Computed values

MoSeTe (Pmn2₁), freestanding sheet, 1L
functional: HSEsol
remark: doubtful
E_vac − E_VBM: 5.35 eV

CoNi₂Cu (Pmm2), (110) facet, slab thickness = 4.0 Å
functional: DFT (PBEsol)
work function φ: 5.12 eV

ZnTa₂O₆ (C2), (001) facet, slab thickness = 17.5 Å
functional: DFT (PBE)
remark: doubtful: it includes the strain energy of another functional's geometry
surface energy σ: 1.04 J/m^2

WMoSSe₃ (P3m1)
functional: hybrid DFT (HSE06)
computed largest Eg near the Fermi energy: 1.410 eV
computed ε(lowest unoccupied) − ε(highest occupied): 1.410 eV

NaLiSe (F4̄3m), (110) facet, slab thickness = 9.2 Å
functional: DFT (PBEsol)
remark: doubtful: the cells may differ in a second way, such as a distortion that only some of them made, so their differences needn't come from the stated change
computed smallest valence-to-conduction band gap at the same k-point: 2.318 eV

VSnS₄, freestanding sheet
functional: DFT (PBEsol)
D(E) averaged from about 0.4 eV below to about 0.4 eV above EF: 0.509 states/eV per atom
spin polarization near EF: 48.15 %
largest atomic spin magnetic moment: 0.719 Bohr magnetons

TiO2(B) (C2/m), (001) surface, 6.3 Å film
functional: DFT-LDA
remark: doubtful: it includes the strain energy of another functional's geometry
surface energy σ: 0.86 J/m^2
measured: TiO2 (rutile, P42/mnm): mean surface energy = 2.2 J/m² (calorimetry)

InAlS3 (R3c)
functional: DFT (PBE)
remark: doubtful: it includes the strain energy of another functional's geometry
E_f: -0.79 eV per atom